Calculated properties

## near-interface Si vacancy in Si₃N₄/Si(111), 1.7 Å into the Si from interface 1, at a site bonded to 4 Si
HSE06 results
remark: one site in one model; one charge is only metastable; the defect moves or rebonds away from this site; this method missed its lab check; includes rebonding
vertical level above valence band of Si (charge +1 to 0): 1.21 eV
relaxation energy after the vertical transition (charge +1 to 0): 1.82 eV
mass-weighted displacement ΔQ between the charge states (+1/0): 4.5 amu^½ Å

## O interstitial near the interfaces of HfO₂ on SiO₂ on Si(110), 0.7 Å into the amorphous SiO2 from interface 1, the upper (110) face of Si against SiO2, bonded to 2 Si at charge 0, bonded to 2 Si at charge -2
HSE06 results
remark: one site in one model; a metastable level; its rebonding leaves an atom further out short of a bond; its depth differs with its charge; this method missed its lab check
vertical level above valence band of Si (charge -1 to -2): 1.40 eV
relaxation energy after the vertical transition (charge -1 to -2): 0.31 eV
vertical level above valence band of Si (charge -2 to -1): 0.86 eV
relaxation energy after the vertical transition (charge -2 to -1): 0.23 eV
mass-weighted displacement ΔQ between the charge states (-1/-2): 2.4 amu^½ Å

## near-interfacial H_i defect in the SiO₂-on-Si(001) structure (model #2), 1.2 Å into the Si from interface 1, bonded to 2 Si at charge +1, bonded to 1 O at charge -1
HSE06 results
remark: one site in one model; this method missed its lab check; includes rebonding
vertical level above valence band of Si (charge +1 to 0): 0.97 eV
relaxation energy after the vertical transition (charge +1 to 0): 0.42 eV
vertical level above valence band of Si (charge 0 to +1): -0.07 eV
relaxation energy after the vertical transition (charge 0 to +1): 0.63 eV
mass-weighted displacement ΔQ between the charge states (+1/0): 2.9 amu^½ Å